Computed values

| Crystal | Symmetry | System | Functional | Lowest zone-center optical phonon frequency (negative if imaginary) [cm-1] |
|---|---|---|---|---|
| GeSeTe | - | ultrathin sheet, biaxial strain ε<sub>∥</sub> = -1% | PBEsol | 74.09 |
| CoPt | P4/nmm | - | EAM (force field) | 87.81 |